Compound & Case & Functional & Remark & Result \\
\hline
reaction Ru(dmpd)* + O* → Ru* + CH3C(CH2)CHC(CH3)CH2O* on Ru(10-11) & dmpd: 2,4-dimethylpentadienyl & harmonic transition-state theory on r2SCAN+rVV10//rev-vdW-DF2 & the same calculation in rev-vdW-DF2 missed its lab check on barriers; the saddle is only one stage's, and another may be higher; a much lower path may exist; DFT didn't follow the whole path & log10 of the forward rate constant in s⁻¹ at 200 °C, per site at unit coverages -22.0; log10 of the forward rate constant in s⁻¹ at 300 °C, per site at unit coverages -15.6; log10 of the forward rate constant in s⁻¹ at 400 °C, per site at unit coverages -11.1; base-10 logarithm of the per-site reverse rate constant in s⁻¹ at 300 °C and unit coverages -5.0 \\
the reaction Mo(CH2CHCHCH2)3* → Mo(CH2CHCHCH2)2* + CH2CHCHCH2* on Mo(110) & - & harmonic transition-state theory on r2SCAN+rVV10//rev-vdW-DF2 & the same calculation in rev-vdW-DF2 missed its lab check on barriers; the barrier may be far too high, as the path may not begin at the reactant's lowest pose; no saddle, as the path falls straight to the products & log10 of the forward rate constant in s⁻¹ at 200 °C 1.7; log10 of the forward rate constant in s⁻¹ at 300 °C 3.5; log10 of the forward rate constant in s⁻¹ at 400 °C 4.7; base-10 logarithm of the per-site reverse rate constant in s⁻¹ at 300 °C and unit coverages -5.2; log10 of the reactive sticking probability at 300 °C 0.0 \\